DFT results

r2SCAN ΔSCF on r2SCAN+rVV10 geometries gives a Hf atom (in C9H17HfN2; bonded to 2 N and 5 C, and to 3 O of the surface) of the adsorbed product of the step HfCp(NMe2)3 → Hf(C5H5)(NMe2)2* + NMe2* on bare monoclinic HfO2(-111) (coverage 0.76 per nm²) (remark: not checked against measurements; the product may have lower forms; less sure for a transition metal in a compound) a core-level Hf 4f7/2 binding-energy shift (relative to Hf bonded to 3 N and 5 C in gaseous HfCp(NMe2)3) of 1.21 eV, an initial-state part of the Hf 4f7/2 shift (relative to Hf bonded to 3 N and 5 C in gaseous HfCp(NMe2)3) of 2.19 eV and a final-state (screening) part of the Hf 4f7/2 shift (relative to Hf bonded to 3 N and 5 C in gaseous HfCp(NMe2)3) of -0.98 eV.